Computed values

CrMgP<sub>2</sub>O<sub>7</sub> (C2, monoclinic) by r2SCAN+U shifted to the HSE06 gap → threshold energy for direct absorption of 1 per micrometer 4.32 eV, computed blueshift of the absorption onset from the bandgap 0.18 eV, threshold energy for direct absorption of 10 per micrometer 8.25 eV, direct optical absorption coefficient α at λ = 589 nm 0.00 per μm, maximum theoretical PV efficiency for a 0.5-micrometer-thick absorber (direct absorption only) 0.0 %
C<sub>2</sub>H<sub>2</sub>ClN<sub>3</sub> (Pca2<sub>1</sub>, orthorhombic) by r2SCAN+rVV10 shifted to the HSE06 gap → threshold energy for direct absorption of 1 per micrometer 6.10 eV, computed blueshift of the absorption onset from the bandgap 0.10 eV, threshold energy for direct absorption of 10 per micrometer 6.31 eV, direct optical absorption coefficient α at λ = 589 nm 0.00 per μm, maximum theoretical PV efficiency for a 0.5-micrometer-thick absorber (direct absorption only) 0.0 %
lead thiosilicate (P2<sub>1</sub>/c, monoclinic) by r2SCAN shifted to the HSE06 gap → threshold energy for direct absorption of 1 per micrometer 3.23 eV, computed blueshift of the absorption onset from the bandgap 0.26 eV, threshold energy for direct absorption of 10 per micrometer 3.42 eV, direct optical absorption coefficient α at λ = 589 nm 0.00 per μm, maximum theoretical PV efficiency for a 0.5-micrometer-thick absorber (direct absorption only) 2.8 %
RhInCl<sub>6</sub> (C2, monoclinic) by r2SCAN+rVV10 shifted to the HSE06 gap → threshold energy for direct absorption of 1 per micrometer 3.70 eV, computed blueshift of the absorption onset from the bandgap 0.28 eV, threshold energy for direct absorption of 10 per micrometer 3.83 eV, direct optical absorption coefficient α at λ = 589 nm 0.00 per μm, maximum theoretical PV efficiency for a 0.5-micrometer-thick absorber (direct absorption only) 0.6 %
SrAs2O4 (C2/m) by r2SCAN+rVV10 shifted to the HSE06 gap → threshold energy for direct absorption of 1 per micrometer 5.01 eV, computed blueshift of the absorption onset from the bandgap 0.06 eV, threshold energy for direct absorption of 10 per micrometer 5.05 eV, direct optical absorption coefficient α at λ = 589 nm 0.00 per μm, maximum theoretical PV efficiency for a 0.5-micrometer-thick absorber (direct absorption only) 0.0 %
MnAgKCl<sub>4</sub> (P2<sub>1</sub>/m, monoclinic) by r2SCAN+U+rVV10 shifted to the HSE06 gap → threshold energy for direct absorption of 1 per micrometer 4.79 eV, computed blueshift of the absorption onset from the bandgap 0.33 eV, threshold energy for direct absorption of 10 per micrometer 5.77 eV, direct optical absorption coefficient α at λ = 589 nm 0.00 per μm, maximum theoretical PV efficiency for a 0.5-micrometer-thick absorber (direct absorption only) 0.0 %
CaTlI<sub>3</sub> (Cmcm, orthorhombic) by r2SCAN shifted to the HSE06 gap+SOC → threshold energy for direct absorption of 1 per micrometer 3.79 eV, computed blueshift of the absorption onset from the bandgap 0.10 eV, threshold energy for direct absorption of 10 per micrometer 4.06 eV, direct optical absorption coefficient α at λ = 589 nm 0.00 per μm, maximum theoretical PV efficiency for a 0.5-micrometer-thick absorber (direct absorption only) 0.3 %
shannonite (dilead oxide carbonate) by r2SCAN shifted to the HSE06 gap+SOC → threshold energy for direct absorption of 1 per micrometer 4.29 eV, computed blueshift of the absorption onset from the bandgap 0.09 eV, threshold energy for direct absorption of 10 per micrometer 4.53 eV, direct optical absorption coefficient α at λ = 589 nm 0.00 per μm, maximum theoretical PV efficiency for a 0.5-micrometer-thick absorber (direct absorption only) 0.0 %
Mn<sub>2</sub>CaSr<sub>3</sub>O<sub>5</sub>S<sub>2</sub> (I-4m2, tetragonal) by r2SCAN shifted to the HSE06 gap → threshold energy for direct absorption of 1 per micrometer 3.43 eV, computed blueshift of the absorption onset from the bandgap 0.56 eV, threshold energy for direct absorption of 10 per micrometer 4.62 eV, direct optical absorption coefficient α at λ = 589 nm 0.00 per μm, maximum theoretical PV efficiency for a 0.5-micrometer-thick absorber (direct absorption only) 1.7 %
TbNaSi<sub>2</sub>O<sub>6</sub> (P-1, triclinic) by r2SCAN shifted to the HSE06 gap (remark: 4f levels left out) → threshold energy for direct absorption of 1 per micrometer 6.95 eV, computed blueshift of the absorption onset from the bandgap 0.95 eV, threshold energy for direct absorption of 10 per micrometer 7.83 eV, direct optical absorption coefficient α at λ = 589 nm 0.00 per μm, maximum theoretical PV efficiency for a 0.5-micrometer-thick absorber (direct absorption only) 0.0 %
Gd3CmZr4O14 (R-3m) by r2SCAN shifted to the HSE06 gap → threshold energy for direct absorption of 1 per micrometer 4.81 eV, computed blueshift of the absorption onset from the bandgap 0.64 eV, threshold energy for direct absorption of 10 per micrometer 5.94 eV, direct optical absorption coefficient α at λ = 589 nm 0.00 per μm, maximum theoretical PV efficiency for a 0.5-micrometer-thick absorber (direct absorption only) 0.0 %
Sr2(OH)2BrCl (P3m1) by r2SCAN shifted to the HSE06 gap → threshold energy for direct absorption of 1 per micrometer 5.86 eV, computed blueshift of the absorption onset from the bandgap 0.05 eV, threshold energy for direct absorption of 10 per micrometer 6.90 eV, direct optical absorption coefficient α at λ = 589 nm 0.00 per μm, maximum theoretical PV efficiency for a 0.5-micrometer-thick absorber (direct absorption only) 0.0 %
Pd<sub>2</sub>KF<sub>5</sub> (Pnma, orthorhombic) by r2SCAN shifted to the HSE06 gap → threshold energy for direct absorption of 1 per micrometer 2.83 eV, computed blueshift of the absorption onset from the bandgap 0.09 eV, threshold energy for direct absorption of 10 per micrometer 3.87 eV, direct optical absorption coefficient α at λ = 589 nm 0.00 per μm, maximum theoretical PV efficiency for a 0.5-micrometer-thick absorber (direct absorption only) 6.1 %
NiTa2F12 (P-1) by r2SCAN+U+rVV10 shifted to the HSE06 gap → threshold energy for direct absorption of 1 per micrometer 6.47 eV, computed blueshift of the absorption onset from the bandgap 0.12 eV, threshold energy for direct absorption of 10 per micrometer 7.11 eV, direct optical absorption coefficient α at λ = 589 nm 0.00 per μm, maximum theoretical PV efficiency for a 0.5-micrometer-thick absorber (direct absorption only) 0.0 %
C<sub>15</sub>H<sub>8</sub>N<sub>2</sub>OS (P2<sub>1</sub>, monoclinic) by r2SCAN+rVV10 shifted to the HSE06 gap → threshold energy for direct absorption of 1 per micrometer 2.82 eV, computed blueshift of the absorption onset from the bandgap 0.19 eV, threshold energy for direct absorption of 10 per micrometer 3.00 eV, direct optical absorption coefficient α at λ = 589 nm 0.00 per μm, maximum theoretical PV efficiency for a 0.5-micrometer-thick absorber (direct absorption only) 5.9 %
URb<sub>2</sub>Br<sub>4</sub>Cl<sub>2</sub> (C2/m, monoclinic) by r2SCAN+U shifted to the HSE06 gap → threshold energy for direct absorption of 1 per micrometer 3.10 eV, computed blueshift of the absorption onset from the bandgap 0.11 eV, threshold energy for direct absorption of 10 per micrometer 4.33 eV, direct optical absorption coefficient α at λ = 589 nm 0.00 per μm, maximum theoretical PV efficiency for a 0.5-micrometer-thick absorber (direct absorption only) 1.0 %
dicopper chloride trihydroxide (P2<sub>1</sub>/m, monoclinic) by r2SCAN+rVV10 shifted to the HSE06 gap → threshold energy for direct absorption of 1 per micrometer 3.79 eV, computed blueshift of the absorption onset from the bandgap 0.24 eV, threshold energy for direct absorption of 10 per micrometer 3.89 eV, direct optical absorption coefficient α at λ = 589 nm 0.00 per μm, maximum theoretical PV efficiency for a 0.5-micrometer-thick absorber (direct absorption only) 0.3 %
K<sub>5</sub>RbI<sub>6</sub> (C2/m, monoclinic) by r2SCAN shifted to the HSE06 gap+SOC → threshold energy for direct absorption of 1 per micrometer 4.73 eV, computed blueshift of the absorption onset from the bandgap 0.04 eV, threshold energy for direct absorption of 10 per micrometer 5.71 eV, direct optical absorption coefficient α at λ = 589 nm 0.00 per μm, maximum theoretical PV efficiency for a 0.5-micrometer-thick absorber (direct absorption only) 0.0 %
ilmenite-type MnNiO<sub>3</sub> by r2SCAN+U shifted to the HSE06 gap → threshold energy for direct absorption of 1 per micrometer 3.40 eV, computed blueshift of the absorption onset from the bandgap 0.18 eV, threshold energy for direct absorption of 10 per micrometer 3.47 eV, direct optical absorption coefficient α at λ = 589 nm 0.00 per μm, maximum theoretical PV efficiency for a 0.5-micrometer-thick absorber (direct absorption only) 1.6 %
CrK<sub>2</sub>H<sub>2</sub>F<sub>8</sub> (P2<sub>1</sub>/c, monoclinic) by r2SCAN+U shifted to the HSE06 gap → threshold energy for direct absorption of 1 per micrometer 3.55 eV, computed blueshift of the absorption onset from the bandgap 0.07 eV, threshold energy for direct absorption of 10 per micrometer 5.25 eV, direct optical absorption coefficient α at λ = 589 nm 0.00 per μm, maximum theoretical PV efficiency for a 0.5-micrometer-thick absorber (direct absorption only) 0.4 %
Al<sub>2</sub>CuCsBr<sub>8</sub> (P-3, trigonal) by r2SCAN+rVV10 shifted to the HSE06 gap → threshold energy for direct absorption of 1 per micrometer 5.17 eV, computed blueshift of the absorption onset from the bandgap 1.25 eV, threshold energy for direct absorption of 10 per micrometer 5.32 eV, direct optical absorption coefficient α at λ = 589 nm 0.00 per μm, maximum theoretical PV efficiency for a 0.5-micrometer-thick absorber (direct absorption only) 0.0 %
Li(NH3)At (P21) by r2SCAN shifted to the HSE06 gap+SOC → threshold energy for direct absorption of 1 per micrometer 3.48 eV, computed blueshift of the absorption onset from the bandgap 0.06 eV, threshold energy for direct absorption of 10 per micrometer 4.46 eV, direct optical absorption coefficient α at λ = 589 nm 0.00 per μm, maximum theoretical PV efficiency for a 0.5-micrometer-thick absorber (direct absorption only) 1.4 %
In<sub>4</sub>Sc<sub>2</sub>O<sub>9</sub> (P-3c1, trigonal) by r2SCAN shifted to the HSE06 gap → threshold energy for direct absorption of 1 per micrometer 4.30 eV, computed blueshift of the absorption onset from the bandgap 0.29 eV, threshold energy for direct absorption of 10 per micrometer 4.97 eV, direct optical absorption coefficient α at λ = 589 nm 0.00 per μm, maximum theoretical PV efficiency for a 0.5-micrometer-thick absorber (direct absorption only) 0.0 %
RhBiCl<sub>6</sub> (C2, monoclinic) by r2SCAN+rVV10 shifted to the HSE06 gap → threshold energy for direct absorption of 1 per micrometer 2.95 eV, computed blueshift of the absorption onset from the bandgap 0.25 eV, threshold energy for direct absorption of 10 per micrometer 4.42 eV, direct optical absorption coefficient α at λ = 589 nm 0.00 per μm, maximum theoretical PV efficiency for a 0.5-micrometer-thick absorber (direct absorption only) 4.4 %
TlLi<sub>2</sub>SbBr<sub>6</sub> (R-3, rhombohedral) by r2SCAN+rVV10 shifted to the HSE06 gap → threshold energy for direct absorption of 1 per micrometer 3.06 eV, computed blueshift of the absorption onset from the bandgap 0.11 eV, threshold energy for direct absorption of 10 per micrometer 3.37 eV, direct optical absorption coefficient α at λ = 589 nm 0.00 per μm, maximum theoretical PV efficiency for a 0.5-micrometer-thick absorber (direct absorption only) 4.0 %
Ho<sub>3</sub>PON<sub>4</sub> (I4/mcm, tetragonal) by r2SCAN shifted to the HSE06 gap (remark: 4f levels left out) → threshold energy for direct absorption of 1 per micrometer 3.48 eV, computed blueshift of the absorption onset from the bandgap 0.75 eV, threshold energy for direct absorption of 10 per micrometer 4.34 eV, direct optical absorption coefficient α at λ = 589 nm 0.00 per μm, maximum theoretical PV efficiency for a 0.5-micrometer-thick absorber (direct absorption only) 1.9 %
CrY<sub>2</sub>O<sub>6</sub> (C2/c, monoclinic) by r2SCAN shifted to the HSE06 gap → threshold energy for direct absorption of 1 per micrometer 3.22 eV, computed blueshift of the absorption onset from the bandgap 0.07 eV, threshold energy for direct absorption of 10 per micrometer 3.40 eV, direct optical absorption coefficient α at λ = 589 nm 0.00 per μm, maximum theoretical PV efficiency for a 0.5-micrometer-thick absorber (direct absorption only) 2.8 %
Cd<sub>2</sub>Li<sub>2</sub>TeO<sub>6</sub> (C2/m, monoclinic) by r2SCAN shifted to the HSE06 gap → threshold energy for direct absorption of 1 per micrometer 4.23 eV, computed blueshift of the absorption onset from the bandgap 0.83 eV, threshold energy for direct absorption of 10 per micrometer 5.06 eV, direct optical absorption coefficient α at λ = 589 nm 0.00 per μm, maximum theoretical PV efficiency for a 0.5-micrometer-thick absorber (direct absorption only) 0.0 %
CrOF (Pmmn, orthorhombic) by r2SCAN+U+rVV10 shifted to the HSE06 gap → threshold energy for direct absorption of 1 per micrometer 4.08 eV, computed blueshift of the absorption onset from the bandgap 0.00 eV, threshold energy for direct absorption of 10 per micrometer 4.81 eV, direct optical absorption coefficient α at λ = 589 nm 0.00 per μm, maximum theoretical PV efficiency for a 0.5-micrometer-thick absorber (direct absorption only) 0.0 %
PbMgCdF6 (P-31c) by r2SCAN shifted to the HSE06 gap → threshold energy for direct absorption of 1 per micrometer 5.87 eV, computed blueshift of the absorption onset from the bandgap 0.24 eV, threshold energy for direct absorption of 10 per micrometer 6.32 eV, direct optical absorption coefficient α at λ = 589 nm 0.00 per μm, maximum theoretical PV efficiency for a 0.5-micrometer-thick absorber (direct absorption only) 0.0 %
Sr2HfO4 (Pbam) by r2SCAN shifted to the HSE06 gap → threshold energy for direct absorption of 1 per micrometer 5.29 eV, computed blueshift of the absorption onset from the bandgap 0.29 eV, threshold energy for direct absorption of 10 per micrometer 6.26 eV, direct optical absorption coefficient α at λ = 589 nm 0.00 per μm, maximum theoretical PV efficiency for a 0.5-micrometer-thick absorber (direct absorption only) 0.0 %
ScAgTl<sub>2</sub>Cl<sub>6</sub> (I4/m, tetragonal) by r2SCAN+rVV10 shifted to the HSE06 gap → threshold energy for direct absorption of 1 per micrometer 4.67 eV, computed blueshift of the absorption onset from the bandgap 0.17 eV, threshold energy for direct absorption of 10 per micrometer 4.71 eV, direct optical absorption coefficient α at λ = 589 nm 0.00 per μm, maximum theoretical PV efficiency for a 0.5-micrometer-thick absorber (direct absorption only) 0.0 %